Calculated properties

We ran rev-vdW-DF2 on Ta((CH3)3CN)(HN(CH3)2)(N(CH3)2)N adsorbed on N-terminated ε-TaN(10-11) and found that its net Bader charge on the adsorbate is -0.59 e, its work function change on adsorption (one adsorbate per 1.96 nm²) is -1.00 eV and its highest harmonic wavenumber of the adsorbate is 3347 cm-1.
When the reaction Ti-O + H2O → Ti-OH + H-O of one molecule with one Ti-O bond in TiSi₂O₆ (amorphous) (at one 2.18 Å bond picked for a low transition state and for a low product, with the attacked Ti bonded to 6 O, and the leaving O to 3 Ti at angles of 92° and 98° to the bond) is calculated with PBE0-D3(BJ) on r2SCAN+rVV10 geometries (remark: barely checked against measurements; a learned potential made the glass; other bonds change too; probably about 0.2 eV too low, to judge by coupled cluster on molecules; the search is unsure in glasses with a metal), the transition-state energy (relative to the free gas and the empty glass) is -0.48 eV and the activation barrier (from the molecule's lowest state beside the bond) is 0.52 eV.
We ran r2SCAN+rVV10 on parallel-stacked 3-layer WSe₂ with an AbA BcB AbA sequence (sites lettered from the bottom, anions in capitals, doped by two symmetric gates, carriers at 300 K, atoms held fixed, steps are vacuum above minus below, each extrapolated to the plane midway between the outermost atoms) (remark: this method missed its lab check) and found that its electrostatic potential step with 3×10¹³ electrons per cm² is 0.0 mV.
We ran r2SCAN-D4//ωB97X-D3(BJ) on the gas-phase electron-impact dissociative ionization e + CClI₂ → CClI⁺ + I + 2e (remark: not checked against measurements) and found that its thermochemical threshold energy at 0 K is 10.26 eV.
When gaseous RhF2(OH) (name: difluoro(hydroxo)rhodium) is calculated with ωB97M-V//ωB97X-D3(BJ), the ground-state spin multiplicity is 3.
We ran PBE0-D3(BJ)//ωB97X-D3(BJ) on the gas-phase electron-impact dissociative ionization e + AsHCl₂ → AsCl₂⁺ + H + 2e (remark: not checked against measurements) and found that its thermochemical threshold energy at 0 K is 11.32 eV.
When the elementary step RuO₃* + * → RuO₂* + O* on Ru(10-11) is calculated with harmonic transition-state theory on r2SCAN+rVV10//rev-vdW-DF2 (remark: the same calculation in rev-vdW-DF2 missed its lab check on barriers), the log10 of the forward rate constant in s⁻¹ (200 °C) is 11.0, the log10 of the forward rate constant in s⁻¹ (300 °C) is 11.4, the log10 of the forward rate constant in s⁻¹ (400 °C) is 11.6, the log10 of the backward rate constant in s⁻¹ (300 °C, per site at unit coverages) is -0.3 and the log10 of the reaction probability per collision from the gas (300 °C) is 0.0.
We ran r2SCAN+rVV10 on a gain peak (mostly the Ge-H stretch of GeH bonded to three Ge) in the infrared difference spectrum (after less before, reacting groups only, field normal to the surface, 20 cm-1 line width) of the step Ge-H* + HfCl4 → Ge-HfCl3* + HCl on Ge(100)-(2×1):H with one H bonded to each Ge of every dimer (1.3 nm² cell) (remark: not checked against measurements; this method's intensities are noisy on Si and Ge, and weak ones by twofold or more; the product may have lower forms) and found that its infrared intensity gained (per cell, as that of one line of the same height) is 14 km/mol.
When interstitial N in wurtzite AlN (space group P63mc) (charge 0, spin 1/2, about Cs symmetry, nucleus: Al with 4 N at 1.84 to 1.87 Å, 1.84 Å from the atom with the most spin) is calculated with HSE06, the quadrupole coupling eQVzz/h of ²⁷Al is 5.52 MHz, the field-gradient asymmetry η is 0.40, the net spin on the atom (in its Voronoi cell) is 0.009 electrons, the net s spin on the atom (in its PAW sphere) is -0.002 electrons, the net p spin on the atom (in its PAW sphere) is -0.004 electrons and the net d spin on the atom (in its PAW sphere) is 0.005 electrons.
When a neutral Ga atom on Si's site in clean Si(001)-(2×1) with a top layer of Ge (2.36 nm² cell) is calculated with RPBE//r2SCAN+rVV10 (remark: r2SCAN+rVV10 missed its lab check; may include the trapping of the dopant's carrier), the segregation energy from the ninth atomic layer to the second atomic layer (negative if favourable) is -0.31 eV, the segregation energy from the ninth atomic layer to the third atomic layer (between the dimer rows) (negative if favourable) is -0.30 eV, the segregation energy from the ninth atomic layer to the third atomic layer (under a dimer row) (negative if favourable) is -0.31 eV, the segregation energy from the ninth atomic layer to the fourth atomic layer (between the dimer rows) (negative if favourable) is -0.21 eV, the segregation energy from the ninth atomic layer to the fourth atomic layer (under a dimer row) (negative if favourable) is -0.07 eV and the segregation energy from the ninth atomic layer to the sixth atomic layer (negative if favourable) is -0.05 eV.
We ran RPBE on rescaled rev-vdW-DF2 geometries on Mo_Si in TaSi₂(10-12) (Si termination, depth 0.4 Å) (remark: the same calculation in rev-vdW-DF2 missed its lab check on pure metals) and found that its substitution energy (Mo taken from solid Mo, Si returned to solid Si) is 2.07 eV and its segregation energy (from the like site 4.2 Å deep, negative if this site is favored) is 0.03 eV.
When perovskite BaSnO3 ((001) film at -1% biaxial strain, space group P4/mmm, pseudocubic axes a ≤ b) is calculated with r2SCAN+rVV10 (remark: not checked against measurements; functionals give different space groups), the lattice constant a is 4.080 Å, the lattice constant b is 4.080 Å, the lattice constant c is 4.147 Å, the volume per formula unit is 69.03 Å³ and the mean bond angle at the anions that join octahedra is 180.0 degrees.
We ran transition-state theory on HSE06-D3(BJ)//r2SCAN+rVV10 on the reaction O-H* + Hf(NMe2)4 → O-Hf(NMe2)3* + HNMe2 (Hf(NMe2)4 = tetrakis(dimethylamido)hafnium) at a full inhibitor layer of butylphosphonic acid (bound by BuPO3H2 + OH* → PC4H10O3* + H2O; 3.4 per nm²), less one molecule per cell, on a-SiO₂ slab with 4.1 surface OH per nm² (1.45 nm² cell, gas at 10 Pa) (remark: not checked against measurements; a higher saddle may lie on the way; an unconfirmed saddle; one patch of a glass that a learned potential made; the slab has a lower form; with estimated vibrations) and found that its log10 of the rate constant of the reaction from the adsorbed state in s⁻¹ (250 °C) is 8.4.
We ran RPBE//r2SCAN+rVV10 on the ligand transfer F* + Hhfac → hfac* + HF, which hands hfac to a top Zn atom (originally bonded to 5 F) on ZnF2(110) (1.65 nm² cell) (remark: r2SCAN+rVV10 missed its lab check on barriers; a lower path may exist; no saddle was found; the product has a lower form) and found that its activation barrier (from the adsorbed state) is 0.59 eV and its overall barrier (largest rise from any state to a later one, desorption included) is 1.02 eV.
We ran r²SCAN on Sn-doped tetragonal ZrO₂ (P42/nmc) with 25% of the cation sites substituted (stress-free, one quasi-random Zr24Sn8O64 cell) (remark: the same calculation in r2SCAN+rVV10 missed its lab check; the tetragonal cell is distorted, and is tetragonal only on average) and found that its energy relative to the polar Pca21 phase is 13.6 meV per formula unit.
When a Ga atom (bonded to 4 O; 3.26 Å from the defect) at interstitial H (charge +1; as a hydroxyl; nearest metals Ga at 2.3 Å, Ga at 2.5 Å, Ga at 2.5 Å, In at 2.6 Å and Zn at 3.0 Å) in amorphous In-Ga-Zn oxide (In:Ga:Zn = 2:2:1) is calculated with r²SCAN (remark: not checked against measurements; a learned potential made the glass; without the cell's charged background, about 0.2 eV higher per unit of positive charge; with the core hole its sign may differ), the initial-state Ga 1s binding-energy shift (relative to its element's mean in the defect-free film) is 0.27 eV and the initial-state Ga 1s binding-energy shift (relative to the same atom without the defect) is 0.20 eV.